Computed values

GeMg3Te in R3m, No. 160 was studied in r2SCAN+rVV10, where its formation energy equals -0.55 eV per atom. Within r2SCAN, B2HfO5 in I4_1/amd, No. 141 is found to have a volume of 10.9 Å³ per atom. A (011) slab of cotunnite-type calcium fluoride was studied in r2SCAN, where its ionization potential equals 8.36 eV. Experiment gives CaF2 (Fm-3m) an ionisation energy of 11.96 eV (printed as work function, counted from valence band top). Within r2SCAN+rVV10, O20SbV7 in P1, No. 1 is found to have a density of 3.75 g/cm³. A (010) slab of Cu2GeS3TeZn in Cm, No. 8 was studied in r2SCAN, where its surface energy equals 0.50 J/m². Within r2SCAN, a (221) slab of GaLa3O6 in Cmc2_1, No. 36 is found to have a surface energy of 0.97 J/m². Within r2SCAN+DMFT at 600 K with no U on the anions, GaGe6Ni11O24 in P-3m1, No. 164 (double counting: following, bands: r2scan, kelvin: 600, wavelength: 5000) is found to have a paramagnet's gap in DMFT's optics of 0.0 eV, a reflectance at 5000 nm by DMFT of 72 %, an absorption coefficient at 5000 nm by DMFT of 16.8 per μm, a weight of the conductivity under 0.5 eV by DMFT, as a share of the bands' of 19 %, a solar absorptance of a flat surface by DMFT of 84 % and a daylight transmittance of a metal's 10 nm film by DMFT of 94 %. Within r2SCAN, a (312) slab of CuAl2-type iron distannide is found to have a work function of 4.25 eV. Within r2SCAN+rVV10, CuO4Pd3 in Pnnm, No. 58 is found to have a free path beyond which half of the heat is carried at 300 K by the Boltzmann equation in r2SCAN of 168.0 nm and a share of the heat-carrying phonons' scattering that is by four-phonon collisions at 300 K by the Boltzmann equation in r2SCAN of 9.4 %. Within r2SCAN, NiPtO3 in R-3 is found to have a formation energy of -0.84 eV per atom. Within r2SCAN+rVV10, CsGa3Se5 in P2_1/c, No. 14 is found to have a theoretical band gap of 2.46 eV. Within r2SCAN+rVV10, Cu3Na2Se3 in Cmcm, No. 63 is found to have a net magnetic moment of 0.00 μB per atom. BeLiSi in P6_3/mmc, No. 194 was studied in PBEsol, where its volume equals 12.3 Å³ per atom. Within PBEsol, with HSE06's band energies, BeSiP2 in I-42d (carriers: electrons) is found to have an acoustic phonons' share of the electrons' resistance, to the nearest 5% of 35 % and an electrons' density-of-states mass on HSE06's bands of 0.84 mₑ. B4NbY in P6/mmm, No. 191 was studied in r2SCAN, harmonic, where its lowest optical phonon at Γ (negative if imaginary) by r2SCAN equals 193 cm⁻¹, its highest phonon at Γ without the LO shift by r2SCAN equals 755 cm⁻¹, its lowest phonon among the waves that double the cell (negative if imaginary) by r2SCAN equals 125 cm⁻¹, its most imaginary phonon (negative, or 0 if there is none) by r2SCAN equals 0 cm⁻¹, its top of the phonon spectrum by r2SCAN equals 776 cm⁻¹ and its mean phonon frequency by r2SCAN equals 472 cm⁻¹. Within PBEsol, from the optical spectrum, Mg3N7Zr4 in I4/mmm, No. 139 (wavelength: 1064, thickness: 10) is found to have a plasma energy of the free electrons of 3.72 eV.